Simulation summary

At the DFT-HSE06 level, interstitial hydrogen close to the interface of a HfO₂/SiO₂ bilayer on (001)-oriented Si₀.₇₅Ge₀.₂₅ biaxially strained to the Si lattice constant (0.6 Å into the amorphous SiO2 from interface 4, the lower (001) face of Si0.75Ge0.25 against SiO2, bonded to 2 Si at charge +1, bonded to 1 Si at charge -1) (remark: one site in one model) shows an intrinsic atomic orbital (IAO) charge of the H atom (charge state -1) of -0.12 e.